Calculated properties

formula & symmetry & functional & result & observed \\
\hline
triclinic ScAlGa6O12 & No. 1 & DFT-PBE & a-axis lattice constant 6.210 angstrom; b-axis lattice constant 6.387 angstrom; lattice parameter c 6.705 angstrom; density ρ 5.107 g/cm3; average nearest-neighbor distance ⟨d_NN⟩ 1.881 angstrom; minimum distance from Ga to its nearest neighbors 1.863 angstrom & - \\
rock-salt CsH & No. 225 & DFT-PBEsol & a-axis lattice constant 6.260 angstrom; density ρ 3.627 g/cm3; average nearest-neighbor distance ⟨d_NN⟩ 3.130 angstrom & a = 6.38 Å (NaCl type (B1)), density 3.4 g/cm³ (B1) \\